Relaxed structures from a DFT study of a Ge vacancy near the interface of SiO2 on relaxed Si0.25Ge0.75(001)

They can include metastable forms and reference structures, such as a clean host or a free molecule. Learned potentials proposed many of the starting structures, and made any amorphous part.

A periodic cell (Ge139H8O144Si132, charge -4), relaxed in HSE06:
423
Lattice="11.2212 11.2212 0 -11.2212 11.2212 0 0.0683 0.5976 30.4881" pbc="T T T"
O -0.649 5.523 0.101
O -0.654 16.787 0.104
O -0.082 0.342 0.326
O -7.604 11.184 0.348
O -0.081 11.53 0.381
Ge 1.683 7.401 0.525
O -5.834 9.307 0.463
O 5.361 9.279 0.459
O 3.568 11.104 0.469
Ge -4.514 12.404 0.51
Ge 6.696 12.368 0.528
Ge 1.647 18.703 0.571
Si -4.535 6.381 0.769
Si 0.973 12.699 0.835
Si -6.408 16.044 0.754
Si 4.795 16.049 0.751
Si -4.528 17.61 0.77
Si 0.991 1.472 0.858
Si -1.558 4.442 0.929
Si -1.13 10.365 0.863
Si 10.089 10.421 0.875
Si -1.585 15.734 0.92
Si -5.354 8.375 1.736
Si 5.902 8.392 1.741
Si -8.446 11.499 1.79
Si 2.766 11.599 1.845
Ge 2.908 5.788 1.911
Ge 5.683 14.152 1.932
Ge 2.904 17.053 1.886
Ge 0.097 8.625 1.988
Ge -5.555 14.141 1.953
Ge -2.875 11.406 2.056
Ge 8.409 11.524 2.119
Ge -0.154 14.275 2.12
Ge 0.159 19.997 2.081
Ge -0.215 2.953 2.198
Ge -2.893 5.727 2.334
Ge -2.884 17.003 2.357
Ge 1.457 4.342 3.334
Ge -6.943 7.285 3.31
Ge 4.305 7.268 3.284
Ge -4.184 9.822 3.34
Ge 7.123 9.833 3.307
Ge 1.586 10.019 3.328
Ge -7.114 12.832 3.303
Ge 4.185 12.832 3.344
Ge -1.361 7.25 3.447
Ge 1.459 15.653 3.358
Ge -1.361 18.569 3.438
Ge -9.705 10.288 3.503
Ge -1.512 12.835 3.523
Ge -4.206 15.425 3.584
Ge 7.054 15.368 3.605
Ge -1.219 1.332 3.801
Si -8.346 8.682 4.704
Ge -5.679 11.318 4.669
Ge 5.634 11.309 4.68
Ge 0.038 11.364 4.747
Si 2.738 2.912 4.815
Ge 0.036 5.741 4.777
Ge 5.552 5.74 4.803
Si -2.753 8.603 4.833
Si 2.922 8.617 4.76
Si 2.834 14.238 4.765
Ge 5.584 16.956 4.751
Ge 0.028 17.058 4.785
Si -2.69 2.873 4.919
Si 8.525 8.684 4.896
Si -2.79 14.173 4.997
Ge 1.105 1.264 5.738
Ge -1.096 21.431 5.943
Si 4.13 4.325 6.125
Ge -4.168 7.15 6.144
Ge 1.472 7.203 6.112
Ge 7.072 7.186 6.105
Si 4.252 9.982 6.139
Ge 1.44 12.822 6.135
Ge 1.451 18.522 6.144
Si -1.354 4.332 6.204
Si -7.023 9.976 6.15
Si -1.367 9.981 6.162
Ge -4.248 12.707 6.169
Ge 7.052 12.715 6.178
Si -1.361 15.625 6.189
Si 4.184 15.605 6.165
Ge 0.119 2.88 7.442
Ge -8.496 11.43 7.406
Ge -5.6 8.603 7.514
Ge 0.028 8.588 7.548
Ge 5.646 8.595 7.53
Ge 8.529 11.297 7.521
Ge 2.86 11.378 7.537
Ge -5.663 14.183 7.534
Ge 5.606 14.18 7.518
Ge 2.808 17.02 7.534
Si -0.029 19.87 7.509
Ge -2.746 5.746 7.553
Ge 2.82 5.747 7.555
Ge -2.768 11.349 7.564
Ge 0.026 14.22 7.56
Ge -2.763 17.011 7.567
Ge -1.379 1.603 8.925
Ge 4.217 7.197 8.946
Ge -7.086 12.771 8.937
Ge 1.437 21.169 8.912
Ge 1.404 4.318 8.951
Ge -7.006 7.207 8.958
Ge -1.399 7.193 8.991
Ge -4.175 9.947 8.981
Ge 1.458 9.971 8.982
Ge 7.08 9.973 8.961
Ge -1.389 12.806 8.974
Ge 4.215 12.814 8.994
Ge 7.058 15.549 8.967
Ge -4.176 15.553 8.952
Ge 1.447 15.594 8.99
Ge -1.349 18.458 8.952
Ge 5.61 16.978 10.347
Ge 0.019 22.595 10.341
Si -2.737 2.962 10.361
Ge 0.003 5.73 10.37
Si -2.791 8.591 10.383
Si 2.858 8.58 10.38
Ge -5.611 11.391 10.354
Ge 0.024 11.38 10.392
Ge 5.647 11.373 10.377
Si -8.386 14.215 10.366
Si -2.763 14.195 10.371
Si 2.844 14.22 10.387
Ge -5.614 16.977 10.351
Ge -0.018 16.969 10.378
Si -2.781 19.81 10.363
Si 2.834 19.821 10.358
Ge 1.444 7.151 11.736
Si -6.99 9.964 11.718
Si -1.415 9.967 11.721
Si 4.24 9.968 11.731
Si -7.016 15.586 11.734
Si 4.215 15.597 11.747
Ge -4.189 18.403 11.74
Ge 1.45 18.377 11.731
Si -1.407 21.194 11.698
Si -1.402 4.335 11.753
Ge -4.2 7.181 11.754
Ge -9.773 12.82 11.752
Ge -4.156 12.812 11.759
Ge 1.458 12.835 11.783
Ge 7.085 12.821 11.764
Si -1.401 15.552 11.757
Ge -2.797 5.726 13.129
Ge -0.039 8.551 13.07
Ge -8.32 11.387 13.117
Ge 2.907 11.383 13.133
Ge -5.573 14.279 13.137
Ge 5.657 14.277 13.14
Ge -2.802 16.945 13.127
Ge -0.043 19.773 13.057
Ge 0.019 3.005 13.188
Ge 2.827 5.715 13.184
Ge -5.645 8.582 13.167
Ge 5.586 8.575 13.166
Ge -2.742 11.367 13.163
Ge 8.489 11.361 13.156
Ge 0.012 14.231 13.207
Ge 2.824 16.942 13.187
Ge 1.392 9.961 14.406
Ge 1.394 21.178 14.394
Ge -1.39 7.1 14.535
Ge -1.388 18.32 14.526
Ge 4.127 7.201 14.616
Ge -4.135 9.917 14.561
Ge 7.092 9.916 14.556
Ge -6.887 12.826 14.552
Ge -1.383 12.816 14.622
Ge 4.339 12.83 14.559
Ge 9.841 12.819 14.611
Ge 4.127 18.424 14.62
Ge 1.444 4.34 14.701
Ge 1.449 15.564 14.709
Ge -4.228 15.678 14.664
Ge 6.997 15.681 14.664
Si -2.712 8.531 15.928
Si 2.651 8.604 15.917
Ge 0.093 11.349 15.94
Si -2.714 19.745 15.924
Si 2.649 19.827 15.914
Ge 0.093 22.568 15.926
Ge -5.464 11.37 15.977
Ge 5.762 11.364 15.975
Si -8.332 14.098 16.021
Si 2.891 14.097 16.029
Si -2.8 14.234 15.975
Si 8.426 14.236 15.971
Ge 0.013 5.821 16.112
Ge 5.56 5.932 16.123
Ge 0.011 17.045 16.109
Ge 5.563 17.152 16.124
Ge -7.455 10.384 17.017
Ge 3.771 10.381 17.019
Si -0.908 9.52 17.101
Si -9.175 12.095 17.102
Si 2.051 12.092 17.112
Si -0.909 20.74 17.09
Si 0.818 19.056 17.248
Si 0.818 7.833 17.252
Si -4.01 12.774 17.335
Si 7.215 12.773 17.325
Si -4.162 7.387 17.415
Si 7.058 7.387 17.419
Si -6.957 15.523 17.357
Si 4.27 15.522 17.362
Ge -1.319 4.209 17.466
Ge -1.316 15.428 17.46
H -0.304 3.174 17.976
H -0.301 14.392 17.968
O -2.824 12.145 18.322
O 8.408 12.15 18.308
O -3.475 6.286 18.39
O -3.48 17.496 18.385
O 3.3 5.063 18.499
O -4.729 8.547 18.457
O 6.501 8.54 18.474
H -7.263 10.035 18.492
H 3.967 10.03 18.493
Si -5.68 13.901 18.515
Si 5.549 13.896 18.514
O 3.307 16.286 18.503
O -1.322 9.97 18.642
O -1.331 21.184 18.63
O -9.368 12.057 18.767
O 1.862 12.05 18.778
O 1.01 7.701 18.909
O 1.006 18.924 18.906
O -6.864 12.844 18.953
O 4.363 12.845 18.962
Si -2.339 5.495 19.212
Si -2.338 16.709 19.203
Si -2.212 11.092 19.382
Si 9.013 11.094 19.369
O 0.899 16.437 19.647
O 0.905 5.218 19.669
Si -8.291 12.815 19.704
Si 2.935 12.818 19.711
Si 2.396 4.627 19.764
O -1.275 6.588 19.788
Si 2.39 15.85 19.758
O -1.28 17.808 19.779
O 2.291 3.049 19.893
Si -4.559 9.153 19.945
O 2.29 14.271 19.889
O -5.037 14.41 19.916
O 6.217 14.397 19.906
Si 0.324 6.698 19.974
Si 6.667 9.163 19.955
O 7.719 10.38 20.041
Si 0.319 17.915 19.964
O -3.497 10.36 20.051
O -3.073 4.821 20.504
O -5.997 9.694 20.494
O 5.224 9.698 20.497
O -1.259 11.839 20.488
O 9.976 11.829 20.472
O -3.067 16.027 20.492
O -4.08 7.995 20.992
O 7.16 8.03 21.021
Si -4.514 15.486 20.973
Si 6.709 15.474 20.977
O 5.579 16.628 21.059
O -5.619 16.663 21.058
O 3.006 5.146 21.155
O -8.018 12.201 21.158
O 3.206 12.217 21.172
O 2.982 16.374 21.155
O 3.993 7.526 21.297
O 3.998 18.74 21.293
O 0.66 7.148 21.487
O 0.655 18.35 21.481
Si 4.241 5.988 21.716
Si -6.775 9.003 21.742
Si 4.438 9.011 21.742
Si 4.228 17.199 21.716
Si 10.58 11.472 21.941
Si -0.646 11.487 21.954
O -8.064 9.84 22.215
O 3.143 9.846 22.204
O -1.134 9.974 22.2
O -10.251 11.46 22.172
O 0.967 11.481 22.177
O -1.137 21.183 22.19
Si -8.643 11.354 22.368
Si 2.574 11.362 22.372
O -4.367 14.722 22.376
O 6.859 14.699 22.373
Si -4.272 7.984 22.6
Si 6.949 8.026 22.628
O -5.651 8.803 22.919
O 5.553 8.821 22.928
O -1.282 12.484 23.049
O 9.94 12.474 23.026
Si 0.514 6.902 23.073
Si 0.497 18.104 23.065
O -4.329 6.474 23.153
O -4.311 17.736 23.175
O 4.227 5.821 23.322
O -3.039 8.65 23.344
O 4.208 17.041 23.322
O -0.205 5.496 23.398
O 8.153 8.726 23.394
O -0.204 16.689 23.397
Si -1.536 9.144 23.509
Si -1.537 20.376 23.517
O -0.435 8.014 23.734
O -0.483 19.196 23.71
O 1.943 6.979 23.801
O -8.114 11.897 23.796
O 3.107 11.885 23.807
O 1.921 18.203 23.804
Si -4.644 14.286 23.898
Si 6.588 14.26 23.896
O -6.008 13.449 24.046
O 5.223 13.424 24.047
O 7.748 13.232 24.337
O -3.481 13.262 24.338
O -1.339 3.459 24.369
Si -1.875 13.181 24.38
Si 9.358 13.178 24.357
O -1.315 14.669 24.44
Si 3.218 6.293 24.501
Si 3.199 17.517 24.499
Si -1.081 5.002 24.665
Si -4.053 5.917 24.654
Si -1.071 16.223 24.683
Si -4.047 17.157 24.67
O -2.455 5.833 24.828
O -1.587 10.053 24.804
O 6.571 15.632 24.775
O -4.662 15.657 24.777
O -2.451 17.046 24.84
O -1.496 21.283 24.81
Si -7.122 12.612 24.868
Si 4.103 12.603 24.874
O 2.811 5.007 25.364
O 3.941 7.385 25.436
O 2.794 16.228 25.361
O 3.926 18.604 25.438
O -4.707 6.983 25.688
O 6.528 6.999 25.714
O -1.448 12.412 25.734
O 9.825 12.435 25.711
O -7.998 13.675 25.694
O 3.23 13.678 25.686
O -6.444 11.581 25.925
O 4.769 11.58 25.948
O -0.257 5.171 26.027
Si -1.021 10.884 26.029
Si 10.261 10.914 26.035
O -0.239 16.434 26.036
O 0.593 10.769 26.11
O 0.653 22.029 26.136
Si 3.236 3.879 26.436
Si -6.033 7.593 26.434
Si 5.189 7.598 26.449
Si 3.237 15.103 26.426
O -5.993 9.163 26.827
O 5.209 9.165 26.859
O -6.548 15.425 27.086
O 4.668 15.439 27.078
Si -6.679 10.593 27.214
Si 4.503 10.59 27.229
O 2.89 10.451 27.334
O -1.647 10.268 27.38
O 9.617 10.315 27.385
O -8.284 10.463 27.382
Si -9.767 11.049 27.535
Si 1.409 11.034 27.493
O 2.204 3.845 27.641
Si -0.487 5.09 27.623
O 2.206 15.05 27.634
Si -0.476 16.342 27.631
O 5.004 6.717 27.784
O -9.867 12.621 27.828
O 1.302 12.611 27.775
O 5.017 17.945 27.779
O -1.991 5.583 27.97
O -1.985 16.828 27.967
O -0.261 3.564 28.145
O -0.266 14.804 28.139
Si -5.966 16.396 28.24
Si 5.254 16.402 28.24
O 0.588 6.109 28.282
O -4.401 16.01 28.329
O 6.813 15.999 28.337
O 0.604 17.338 28.309
Si 1.191 2.88 28.436
Si 1.173 14.088 28.396
O -6.099 11.154 28.623
Si -0.914 9.742 28.729
O 0.638 10.238 28.665
O 5.011 11.157 28.663
Si -0.893 20.99 28.742
O 0.669 21.459 28.683
O -0.862 8.15 28.895
O -0.849 19.39 28.87
Si -3.142 5.434 29.103
Si -3.141 16.679 29.091
Si 0.189 7.067 29.54
Si 0.206 18.331 29.549
H 7.361 13.535 29.727
O -6.678 16.21 29.667
O 4.529 16.219 29.66
O -3.693 6.829 29.757
H -3.733 13.54 29.758
O -3.695 18.067 29.753
O 1.552 14.03 29.948
O 1.558 2.869 29.986
O -1.713 10.393 29.956
O 9.522 10.396 29.971
O -2.552 4.466 30.267
Si -6.08 11.349 30.276
Si 5.1 11.337 30.318
O -2.547 15.716 30.262
H 2.723 9.027 30.431
H 2.75 20.248 30.448
